Task: estimate the DFT (LDA) result for MgZnTe2 in P-4m2.
Answer: calculated lowest direct bandgap 1.643 eV

Task: estimate the WC result for Li2CuSb in F-43m (+1% equibiaxial strain in (001)).
Answer: calculated lowest direct bandgap 0.929 eV

Q: What does DFT-PBE give for InGa4P5 in R3m (under an applied pressure of 1.5 GPa)?
A: The calculated lowest direct bandgap is 1.232 eV.

Q: What does DFT-PBEsol give for L21 NbFe2Al (+0.75% equibiaxial strain in (001))?
A: The calculated lowest direct bandgap is 0.215 eV.